cubic LiTiRhPb (F-43m), at 10 GPa by rev-vdW-DF2 -> calculated lowest direct band-gap energy E_dir 1.445 eV
tetragonal TiSi3C4 (P-4m2), at 16 GPa by PBEsol -> lowest zone-center optical phonon frequency (negative if imaginary) 164.8 1/cm, phonon thermal conductivity along the c-axis at room temperature 40.88 W/m·K